DFT results

[rev-vdW-DF2] C2H4 adsorbed on Mo(110) precovered with 8.0 O per nm², 1.12 nm² cell: adsorbate net charge from Bader charge analysis = -0.55 e, work-function difference between the surface with and without the adsorbate = -0.32 eV, harmonic ν_max of the adsorbate = 3018 cm⁻¹
[r2SCAN+rVV10] W(110) (clean surface), Br atom (bonded to 3 W of the surface) of reacted HBr (split into Br (on W) and H (on W)), at a coverage of 0.88/nm² (remark: other products may be lower): shortest Br–W bond length to the surface = 2.65 angstrom, longest Br–W(surf) bond length = 2.72 angstrom, height along the surface normal, measured from the adsorbate-free slab's topmost heavy atom = 2.1 angstrom
[r2SCAN] Ta3N5 (Cmcm), B on Ta's site, on the 8f site with 6 N neighbours at a mean 2.09 Å: boron Bader net charge at a total defect charge of +4 = 2.27 e, boron Bader net charge at a total defect charge of -2 = 2.27 e
[HSE06 at r2SCAN's lattice] 4H-SiC (P63mc), Ti on Si's site next to interstitial H, 4H polytype, charge -1, Cs symmetry, local vibrational mode: the highest of 3, mainly a stretch of Ti-H: mode frequency (harmonic) = 1744 cm⁻¹
[transition-state theory on optB88-vdW//r2SCAN+rVV10] amorphous Al₂O₃ with 7.2×10¹⁴ OH/cm², reaction [C5H7O2]* + MoOCl4 → Cl* + [C5H7O2]MoOCl3* at a full inhibitor layer of acetylacetone (enol) (bound by Hacac + OH* → C5H7O2* + H2O; 3.6 per nm²), 1.11 nm² supercell, gas pressure 10 Pa (remark: not checked against measurements; a higher saddle may lie on the way; an unconfirmed saddle; one patch of a glass that a learned potential made; the adsorbed precursor is ionized, so this holds only at about one per cell; the slab has a lower form; with estimated vibrations): log10 of the first-order rate constant for reaction of the adsorbed species, in s⁻¹, at 400 °C = -11.1
[r2SCAN+rVV10] Mo5 cluster adsorbed on graphene, most favorable stacked or standing-up configuration: shortest Mo-Mo distance in the cluster = 2.21 angstrom, shortest interatomic distance to C in the surface = 2.29 angstrom, Σq_Bader over the cluster atoms = 1.26 e, net spin magnetization of the cluster by Hirshfeld partitioning = 2.1 μ_B, cluster–support adhesion energy, E_adh (gas-phase cluster fixed in the adsorbed geometry as reference, positive for binding) = 3.39 eV
[r2SCAN] low-density non-crystalline InGaZnO₄ (mass density 4.75 g/cm³), O atom (bonded to 1 In and 2 Ga; 2.63 Å from the defect) at an O vacancy (charge 0; the missing O was bonded to 1 In, 2 Ga and 1 Zn; nearest metals Ga at 1.6 Å, In at 2.1 Å, Ga at 2.2 Å, Zn at 2.5 Å and Ga at 2.9 Å) (remark: such values missed their lab check; a learned potential made the glass): electric quadrupole coupling constant C_Q of the O-17 nucleus = 5.35 MHz, quadrupolar asymmetry parameter ηQ = 0.69
[ωB97M-V/C-PCM//B3LYP-D4] Al–O bond cleavage in Al(OH)F(H₂O)-OAl(OH)₂(H₂O) (a cluster model of Al₂O₃) by H₃PO₄ in aqueous solution, 1 M etchant, 3 more waters treated explicitly, bond from the metal to the incoming group forms first (remark: this method missed its lab check; the metal has fewer neighbors than in many solids, so may react far more easily than its film; the metal may hold too few waters; ωB97M-V's barriers on metals are below measured ones; forms with a further bridge, which can be much lower, were left out): activation free energy at 25 °C (largest rise from the reactants or any earlier minimum) = 45.5 kJ mol⁻¹, log10 of the Eyring rate constant per bond (s⁻¹) at 25 °C and 1 M etchant = 4.8
[scalar-relativistic LDA] isolated neutral Al–Ar atom pair, lowest electronic state obtained, classical binary collision, repulsive part of the potential only, energy in the centre-of-mass frame (remark: not checked against measurements): cross section for momentum transfer at an energy of 100 eV = 3.24 Å², cross section for momentum transfer at an energy of 300 eV = 1.65 Å², cross section for momentum transfer at an energy of 1000 eV = 0.732 Å², cross section for momentum transfer at an energy of 3000 eV = 0.304 Å²
[ωB97M-V//ωB97X-D3(BJ)] reaction VO(NH₂)(g) + e⁻ → VO⁺(g) + NH₂(g) + 2e⁻ (remark: not checked against measurements): thermodynamic threshold energy at 0 K = 10.63 eV
[ωB97M-V//ωB97X-D3(BJ)] dipolar dissociation (DD) channel e⁻ + IrOCl₂ → O⁻ + [IrCl₂]⁺ + e⁻ (gas phase) (remark: not checked against measurements): thermodynamic threshold energy at 0 K = 12.60 eV
[ωB97M-V/C-PCM//B3LYP-D4] reaction Si(OH)₃-OAl(OH)₂(H₂O) + HF + H₃O⁺ (aqueous Si–O cleavage, Al silicate cluster model), with 3 extra waters treated explicitly, 1 mol L⁻¹ preassembled etchant, via an associative path other than the lowest path identified (remark: this method missed its lab check; the metal has fewer neighbors than in many solids, so may react far more easily than its film; the metal may hold too few waters; forms with a further bridge, which can be much lower, were left out): activation free energy at 25 °C (largest rise from the reactants or any earlier minimum) = 68.5 kJ mol⁻¹
[scalar-relativistic CCSD(T)] an isolated pair of neutral Be and B atoms, lowest electronic state found, relative to the separate atoms (remark: not checked against measurements): interatomic potential energy U(r) at r = 1.2 Å = 4.263 eV, interatomic potential energy U(r) at r = 1.3 Å = 2.223 eV, interatomic potential energy U(r) at r = 1.4 Å = 0.949 eV, interatomic potential energy U(r) at r = 1.5 Å = 0.218 eV
[r2SCAN] amorphous phase of In-Ga-Zn-O with 1:3:6 cation stoichiometry, In atom (bonded to 4 O; to 5 O without the defect; 2.66 Å from the defect) at an O vacancy holding one H (charge +1; as H on metal; the missing O was bonded to 1 In, 1 Ga and 1 Zn; nearest metals Ga at 2.0 Å, Zn at 2.3 Å, In at 2.7 Å, Zn at 3.3 Å and Zn at 3.5 Å) (remark: such values missed their lab check, which had only other elements; a learned potential made the glass; includes a lasting rearrangement of the glass): ¹¹⁵In nuclear quadrupole coupling constant (C_Q) = 598 MHz, quadrupolar asymmetry parameter ηQ = 0.46
[harmonic transition-state theory on optB88-vdW//rev-vdW-DF2] loss of one B atom from adsorbed BBB to the Al/Co-terminated CoAl(110) surface, leaving B2* and B* (remark: the same calculation in rev-vdW-DF2 missed its lab check on barriers; the surface itself rearranges; the saddle has no imaginary mode on a rigid slab): common logarithm of the rate constant of the back reaction in s⁻¹ per site, at 300 °C and unit coverages = 8.2
[PBEsol] isolated W adatom on a pseudomorphic Ir monolayer on Ru(0001) (remark: not checked against measurements; the added element's arrangement is assumed): minimum activation energy for surface diffusion by hopping = 0.697 eV
[rev-vdW-DF2//r2SCAN+rVV10] amorphous HfO₂ with 6.7×10¹⁴ OH/cm², reaction O-H* + SiH4 → O-SiH3* + H2, 1.19 nm² surface unit cell (remark: not checked against measurements; one patch of a glass that a learned potential made): reaction energy from the separated reactants to the adsorbed products = -0.48 eV, ΔEr for non-interacting reactants going to non-interacting products = -0.41 eV, desorption energy E_des of the gas-phase product = 0.07 eV
[HSE06-D3(BJ)//r2SCAN+rVV10] amorphous Si3N4 with 4.3 F and 4.3 NH per nm², etch step F2(g) → F (on a further H) + F (on a further N), with the surface's N-H parted, which frees HF (the first reaction of F2 near the Si-N back bond of (*N)SiF3; once the site has reacted with 2 HF), at a site with one Si that starts bonded to F at 1.57, F at 1.58, F at 1.58 and N at 1.67 Å, 1.16 nm² cell (remark: one patch of a glass that a learned potential made; one site of one small amorphous model; the surface is metastable, as it has a lower form): computed energy gap Eg of the thin slab with its surface states prior to the reaction = 5.08 eV, vacuum-referenced highest occupied eigenvalue of the slab prior to the step = -6.86 eV, lowest unoccupied level of the slab relative to the vacuum level before reaction = -1.79 eV
[PBE0-D3(BJ)//ωB97X-D3(BJ)] gaseous Mo(EtCp)⁺, triplet, rearranged, cation of: (ethylcyclopentadienyl)molybdenum: change in electronic energy from triplet to quintet = 0.18 eV
[r2SCAN+SOC + Boltzmann transport with a constant mean free path] cubic lutetium dodecaboride (Fm3̄m), DFT-r2SCAN optimised crystal structure (remark: not checked against measurements): orbital MR (B ⊥ I, Bλ = 100 T nm, three-axis average) = 0.31 %, orbital MR (B ⊥ I, Bλ = 1000 T nm, three-axis average) = 14 %, orbital Δρ/ρ (B ∥ I, three-axis average, Bℓ = 100 T nm) = 0.14 %, orbital Δρ/ρ (B ∥ I, three-axis average, Bℓ = 1000 T nm) = 5.1 %
[rev-vdW-DF2] C(CH₂CH₃)CH₂CH₂CHCH ring adsorbed on Rh(111) (remark: this method missed its lab check): E_form using CH₄ gas and H₂ gas as references = 4.56 eV
[r2SCAN+rVV10//rev-vdW-DF2] CH₂C(O)N(ads) → CH₂(ads) + NCO(ads) on Cu(111) (remark: the same calculation in rev-vdW-DF2 missed its lab check): forward barrier Ea,fwd, referenced to the adsorbed reactant = 0.84 eV
[ωB97M-V//PBE0-D3(BJ)] gas-phase reaction Cu(dmap)2 + H2 → CuH(dmap) + Hdmap, dmap: 1-dimethylamino-2-propoxo (remark: not checked against measurements): reaction enthalpy at 298 K = 122.8 kJ mol⁻¹, free energy change ΔG for the reaction at 298 K, 1 bar = 95 kJ mol⁻¹, free energy change ΔG for the reaction at 500 K, 1 bar = 75 kJ mol⁻¹, free energy change ΔG for the reaction at 700 K, 1 bar = 57 kJ mol⁻¹
[r2SCAN on r2SCAN+rVV10 geometries] O/TiN(111) (1 ML in bulk-continuation N sites, 1/3 of the O present as OH), B atom (bonded to 3 Cl, and to O of the surface) of intact adsorbed BCl3, at a coverage of 1.08/nm² (remark: an idealized termination): ground-state Bader charge of B = 2.12 e, final-state Bader charge of B, including the core-hole charge = 0.95 e, adsorbate Bader electron gain in the core-hole state (overstates charge transfer) = 0.69
[RPBE//r2SCAN+rVV10] Si₀.₅Ge₀.₅(100)-(2×1) with one F per dimer atom, etch step (*Si)SiF3 + *Ge-F → *Si + *Ge + SiF4(g) (SiF4 leaving, with a neighbour's F; once the site has reacted with 2 F2), one Si at the site starts with bonds of 1.56, 1.59 and 1.60 Å to F and 2.34 Å to another Si, simulation cell of 1.22 nm² (remark: r2SCAN+rVV10 missed its lab check on barriers; one random arrangement of the alloy): activation barrier = 0.57 eV, Ea,rev (from an intermediate) = 1.51 eV
[r2SCAN ΔSCF on r2SCAN+rVV10 geometries] bare Si(100), with buckled dimers (p(2×2)), C atom (in C6H15O3Si; bonded to 3 H and C; one of 3 alike) of reacted Si(OEt)4 (split into C6H15O3Si (on Si) and C2H5O (on Si)), coverage 0.85 per nm² (remark: its lab check passed, but had no case like this; other products may be lower): C 1s XPS peak position on a binding-energy scale zeroed at the adsorbate-free surface's vacuum level and calibrated with one measured line = 290.22 eV
[RPBE//PBE0-D3(BJ)] the gas-phase reaction C6H6 → cyclo[CCHCHCHCHCH] + H: reaction enthalpy at 298 K = 440.9 kJ mol⁻¹
[LAK on r2SCAN geometries] P42/mnm phase of SnO₂ containing 1.1×10²¹ molybdenum atoms per cm³ in place of 4.17% of its tin atoms, periodic dopants in charge state q = 0, undoped lattice parameters from r2SCAN, w/o SOC (remark: not checked against measurements; other states lie between the host-like edges): computed gap between occupied and unoccupied bands of the doped supercell at the sampled k-points = 0.144 eV
[transition-state theory on rev-vdW-DF2//r2SCAN+rVV10] amorphous SiO2 with 4.1 OH per nm², butylamine adsorbed, 1.45 nm² cell (remark: not checked against measurements; one patch of a glass that a learned potential made; the slab has a lower form): Ea(molecular desorption, 250 °C) in the Arrhenius rate law = 1.23 eV, lg(k_des/s⁻¹), molecular desorption, T = 150 °C = 3.6, lg(k_des/s⁻¹), molecular desorption, T = 250 °C = 6.5, lg(k_des/s⁻¹), molecular desorption, T = 350 °C = 8.3, lg(k_des/s⁻¹), molecular desorption, T = 450 °C = 9.7
[LAK on r2SCAN geometries] amorphous In-Ga oxide (In:Ga = 2:1), O atom (bonded to 3 In; 2.98 Å from the defect) at an O vacancy holding one H (charge -1; as H on metal; the missing O was bonded to 2 In and 1 Ga; nearest metals In at 1.8 Å, In at 2.2 Å, Ga at 2.9 Å, Ga at 3.2 Å and Ga at 3.2 Å) (remark: such values missed their lab check; a learned potential made the glass; it may ionize in a larger cell; metals trap two of the electrons, and in HSE06 such forms are almost never as stable as charge +1): electric quadrupole coupling constant C_Q of the O-17 nucleus = 2.61 MHz
[r2SCAN+rVV10] CoCp(CO)2 adsorbed on bare Ni(111), coverage 1.20 per nm², intact: Q_Bader(adsorbate), net = -0.88 e, ΔΦ_ads = -0.87 eV, size of the Hirshfeld-partitioned spin moment on the adsorbed species = 0.09 μ_B
[r2SCAN-D4//PBE0-D3(BJ)] gas-phase reaction Hf(NMe2)4(NCMe) → Hf(NMe2)4 + MeCN, NCMe: acetonitrile (remark: not checked against measurements): bond strength as the dissociation enthalpy at T = 298 K = 29.2 kJ mol⁻¹